Calculated properties

reaction B(NH₃)(g) + e⁻ → B⁺(g) + NH₃(g) + 2e⁻; B2GP-PLYP-D3(BJ)//ωB97X-D3(BJ) (remark: not checked against measurements; the neutral has a lower form); Eth (thermochemical, 0 K): 8.98 eV
gas-phase dissociative ionization e⁻ + MoF5(NHMe) → MoF5 + NHMe⁺ (rearranged) + 2 e⁻; PBE0-D3(BJ)//ωB97X-D3(BJ) (remark: not checked against measurements); Eth (thermochemical, 0 K): 8.20 eV